Calculated properties

## 4H-silicon carbide in P63mc, no. 186, Cl–P defect pair (ClC–PSi), 4H polytype, charge -1, spin 1/2, on the hexagonal site of C and the quasi-cubic site of Si, about C1 symmetry, nucleus: C with 4 Si at 1.84 to 1.89 Å, 1.84 Å from the atom with the most spin
HSE06 results
net spin within the atom's Voronoi cell: 0.034 electrons
s-projected spin magnetization within the atom's PAW sphere: 0.003 electrons
l = 1 component of the spin population in the atom's PAW sphere: 0.009 electrons

## α-cristobalite SiO2(101) surface with 4.9 single silanol groups per nm², band of the rock of CH3 bonded to C (mixed with the C-C stretch of CH3 bonded to C; the 3rd highest in wavenumber of 5 such; 6 modes per cell) at the reacting site after the step O-H* + Hf(OiPr)4 → O-Hf(OiPr)3* + iPrOH, cell area 1.6 nm²
r2SCAN+rVV10 results
remark: the product may have lower forms
fraction of the band's vibrational character from the assigned motion: 72 %

## aqueous oxidation of the Si-H bond of SiF3-H by peracetic acid with HF, 3 additional explicit water molecules, 1 M preassociated etchant, stepwise oxidation
LC-ωPBE-D3(BJ)/SMD//B3LYP-D4 results
remark: this method missed its lab check
Gibbs energy of activation at 25 °C taken as the largest increase from the reactants or any preceding minimum on or off the reaction path: 89.6 kJ mol⁻¹
log10 of the pseudo-first-order Eyring rate constant per bond in s⁻¹ at 25 °C and 1 mol/L preassociated etchant: -2.9

## β-Si3N4(0001) (NH2: 6.0 nm⁻², NH: 6.0 nm⁻²), band of the antisymmetric Si-N stretch of NH2 bonded to two Si (mixed with the bend of NH bonded to two Si; 2 modes per cell) at the reacting site after the step N-MoF5* + NH3 → N-MoF4(NH2)* + HF (earlier: MoF6 binds at N-H and loses F as HF; one surface proton had also moved), cell area 1.5 nm²
PBEsol results
remark: such values missed their lab check in r2SCAN+rVV10; the product may have lower forms; less sure, as it couples to atoms that were held
intensity-weighted ⟨ν̃_harm⟩: 735 cm-1

## reaction in which H3PO4 cleaves the Ti–N bond of Ti(OH)3-NHTi(OH)3, a model fragment of an oxidised titanium nitride surface, in an aqueous medium, 3 additional explicit waters, etchant concentration 1 mol/L, via initial coordination of the entering group to the metal
PBE0-D3(BJ)/SMD//B3LYP-D4 results
remark: this method missed its lab check; no saddle was found, so a constrained structure stands in for it; includes the metal's uptake of water; the metal may hold too few waters; forms with a further bridge, which can be much lower, were left out
G_rel of transition state 2 (H transfer and Ti–N bond rupture, 25 °C, zero at the isolated reactants): -21.9 kJ mol⁻¹

## reaction RhCl(CO)2* → RhCl(CO)* + CO* on Si-terminated MnP-type RhSi(011) (axes b < a < c) precovered with 7.6 Cl per nm², surface cell area 1.58 nm²
optB88-vdW//rev-vdW-DF2 results
remark: the same calculation in rev-vdW-DF2 missed its lab check on clean surfaces' barriers; the layer rearranges into a higher form than its reference, and a lower one may exist
difference in gas-referenced transition-state energy between the covered and clean surfaces (covered − clean): 1.67 eV

## α-AlF3(01-12) at its sixfold site, reaction Al(acac)2* + F* → Al vacancy + AlF(acac)2(g) at a top Al atom (originally bonded to 6 F), 1.92 nm² cell
HSE06-D3(BJ)//r2SCAN+rVV10 results
remark: not checked against measurements; a state may be metastable
E_des(etch product): 5.32 eV

## gaseous C10H24B2N4 (SMILES CN(C)B(C#CB(N(C)C)N(C)C)N(C)C), from the P-1 structure with 4 formula units per primitive unit cell
rev-vdW-DF2 results
μ: 0.00 D
average B-C bond distance: 1.540 Å
average B-N bond distance: 1.433 Å

## carbon in Fd-3m, no. 227, Be-vacancy complex (BeC–VC), charge -2, spin 1, about C3v symmetry, nucleus: Be with 3 C at 1.73 Å, part of the defect, 2.32 Å from the atom with the most spin
PBEsol on HSE06 geometries results
⁹Be isotropic hyperfine interaction constant a: 3.24 MHz
axial component b of the beryllium-9 hyperfine tensor (A∥ = A_iso + 2b): -0.21 MHz
CQ(⁹Be): 1.12 MHz
net spin within the atom's Voronoi cell: 0.013 electrons

## wurtzite Zn0.67Mg0.33O(0001) capacitor with N-terminated WN(0001) electrodes under short-circuit boundary conditions, 8 cation layers thick, ordered alloy with zigzag minority-cation chains, NiAs-type WN strained to match the film, abrupt interfaces, single domain
r2SCAN+rVV10 results
remark: not checked against measurements
mean out-of-plane polar cation–anion displacement δz in the bulk crystal: 0.61 Å

## melt-quenched amorphous InGaZnO4 (quench rate 3 K/ps), O atom (bonded to 2 Ga and 1 Zn; 3.39 Å from the defect) at interstitial H (charge +1; as a hydroxyl; nearest metals Ga at 2.2 Å, Zn at 2.4 Å, Zn at 2.4 Å, Zn at 2.5 Å and In at 2.7 Å)
r²SCAN results
remark: not checked against measurements; a learned potential made the glass; without the cell's charged background, about 0.2 eV higher per unit of positive charge; with the core hole its sign may differ
initial-state contribution to the O 1s binding energy shift from the average over O atoms in the defect-free film: 0.41 eV
change in the atom's initial-state O 1s binding energy on introducing the defect: 0.31 eV

## gas-phase dissociative ionization e⁻ + La(tBu)Cl2 → La(tBu)Cl + Cl⁺ + 2 e⁻
CCSD(T)//ωB97X-D3(BJ) results
remark: not checked against measurements
minimum energy thermochemically required for the reaction at 0 K: 18.22 eV

## non-defective Si-O bond near the SiO2-on-Si0.75Ge0.25(001) interface (Si0.75Ge0.25 strained to Si), 0.8 Å into the amorphous SiO2 from interface 1, total charge 0, reaction: among the atoms of Si-O + HCl, a step that breaks Cl-H and forms Si-Cl and O-H
r²SCAN results
remark: one path at one site in one model; a more direct path may be much lower; only H's modes are counted, with one too many at the saddle; not checked against measurements
zero-point energy of the transition state minus that of the reactant state, with hydrogen: 0.092 eV
change in forward barrier height due to zero-point energy, deuterated: 0.065 eV
zero-point shift of the backward barrier, protium: -0.002 eV
zero-point energy correction to the reverse barrier for deuterium: -0.002 eV
change in reaction energy due to zero-point energy, for hydrogen: 0.094 eV
ZPE correction to the reaction energy (D): 0.067 eV

## amorphous InGaZnO_x (In/Ga/Zn molar ratio 2/1/3), O atom (bonded to 3 In; to 3 In and 1 Zn without the defect; 1.99 Å from the defect) at interstitial H (charge +1; as a hydroxyl; nearest metals Ga at 2.4 Å, In at 2.5 Å, Zn at 2.6 Å, Zn at 2.7 Å and In at 3.2 Å)
HSE06 on r2SCAN geometries results
remark: such values missed their lab check; a learned potential made the glass; includes a lasting rearrangement of the glass
¹⁷O C_Q: 3.51 MHz

## amorphous In-Zn-O with In:Zn = 5:1, O atom (bonded to 4 In; 3.23 Å from the defect) at an O vacancy (charge +2; the missing O was bonded to 3 In; nearest metals In at 2.3 Å, In at 2.5 Å, In at 3.0 Å, In at 3.6 Å and In at 3.7 Å)
r²SCAN results
remark: not checked against measurements; a learned potential made the glass; includes a lasting rearrangement of the glass; without the cell's charged background, about 0.2 eV higher per unit of positive charge; with the core hole its sign may differ
initial-state contribution to the O 1s binding energy shift from the average over O atoms in the defect-free film: -0.26 eV
change in the atom's initial-state O 1s binding energy on introducing the defect: -0.03 eV

## a 3-atom Zn cluster on monolayer WS2, unreacted with the surface
rev-vdW-DF2 results
remark: the same calculation in r2SCAN+rVV10 missed its lab check; the heaped form may be barely stable, or a saddle
heaped or upright minus flat-lying energy difference: 0.28 eV

## bare Pt(111), surface Pt atom (bonded to 9 Pt, and to O of the adsorbate; 0.1 Å above the adsorbate-free surface's top heavy atom) beside the adsorbed product of the step AlMe2(OiPr) → AlMe(OiPr)* + Me*, coverage 0.94 per nm²
RPBE ΔSCF on r2SCAN+rVV10 geometries results
remark: its lab check passed, but had no case like this; the program warned about the relaxation's electronic state; the product may have lower forms
Pt 4f7/2 core-level binding energy (CLBE, Fermi-level reference, aligned to one measured peak): 71.05 eV
Pt 4f7/2 chemical shift referenced to the substrate's own Pt 4f7/2 line: -0.01 eV

## hexagonal wurtzite ZnO(0001) surface hydroxylated with 5.6 bridge-bonded OH per nm², reaction O-H* + O-InMe2* → (O)2InMe* + CH4 (later ligand exchange; following O-H* + InMe3 → O-InMe2* + CH4; the grafted In is bonded to one O and one OH of the surface), 1.08 nm² surface cell
ωB97M-V//r2SCAN+rVV10 results
remark: r2SCAN+rVV10 missed its lab check on barriers; may be largely strain; the polar slab has an unscreened field
activation energy (largest minimum-to-saddle rise): 1.08 eV
Ea,rev (largest minimum-to-saddle rise): 0.85 eV

## dissociation of adsorbed Co(CO)3(NO) into adsorbed Co(CO)2(NO) and CO on the Co/Si-terminated CoSi(100) surface bearing 4.3 I atoms per nm², surface cell area 1.17 nm²
harmonic transition-state theory on optB88-vdW//rev-vdW-DF2 results
remark: the same calculation in rev-vdW-DF2 missed its lab check on clean surfaces' barriers; the surface itself rearranges; an adsorbed state may be short-lived; the barrier may be far too high, as the top wasn't joined to the reactant; no saddle, as the path falls straight to the products; may be too fast, as any rise to the separated fragments isn't counted
base-10 logarithm of the forward reaction rate constant in s⁻¹ at 200 °C: 4.9
base-10 logarithm of the forward reaction rate constant in s⁻¹ at 300 °C: 6.2
base-10 logarithm of the forward reaction rate constant in s⁻¹ at 400 °C: 7.2

## Se on Si's site near the interface of pseudomorphic Si0.75Ge0.25 on Si(001), 2.1 Å into the Si0.75Ge0.25 from interface 1, at a site bonded to 4 Si
HISS results
remark: one site in one model; the same calculation in HSE06 missed its lab check
thermodynamic charge transition level ε(+2/+1) referenced to the Si0.75Ge0.25 valence band maximum: 0.52 eV
thermodynamic charge transition level ε(+1/0) referenced to the Si0.75Ge0.25 valence band maximum: 0.91 eV

## C_i near SiO2 on polar-face 4H-SiC (model 3), a-SiO2 on 4H-SiC(000-1) (carbon face), 0.6 Å from interface 2 into the amorphous layer, 1 C + 1 O neighbours for q = +2, 1 C + 1 H + 1 O + 1 Si neighbours for q = -2
TASK results
remark: one site in one model; includes a wider rearrangement of the stack; a charge may be bound only by the small cell; the same calculation in HSE06 missed its lab check
effective U for charge state 0: 3.33 eV

## gas-phase protolytic ligand exchange between YCl3 and (CH3)3CNH2 forming Y((CH3)3CNH)Cl2 and HCl
r2SCAN-D4//ωB97X-D3(BJ) results
remark: the same calculation in ωB97M-V missed its lab check on transition metals' reaction enthalpies
heat of reaction ΔH at 298 K: 111.2 kJ mol⁻¹

## reaction HfCpCl3* → Hf(cyclo[CCHCHCHCH])Cl3* + H* on Si-terminated HfSi(210) (axes b < c < a)
rev-vdW-DF2 results
remark: the barrier may be too low, as DFT didn't follow the whole path
C-H separation at the saddle point for the dissociating bond: 1.59 Å
magnitude of the imaginary vibrational wavenumber at the saddle point, slab kept rigid: 790 cm-1
Q_ads^TS (Bader, net): -1.10 e
ZPVE correction to the forward barrier height: -0.19 eV

## bare Cu2O(111) surface, C atom (bonded to O and Mo; one of 4 alike) of intact adsorbed Mo(CO)6, adsorption density 0.81 nm⁻²
r2SCAN+rVV10 results
remark: another termination may be more stable; the surface is metastable, as it has a lower form; partly dissociated, with a bond stretched by over 18%; includes a rearrangement of the slab; a bond of the surface opens
C–O bond length: 1.14 Å
C–Mo bond length: 2.06 Å
height z (z = 0 at the top heavy atom of the adsorbate-free surface): 1.9 Å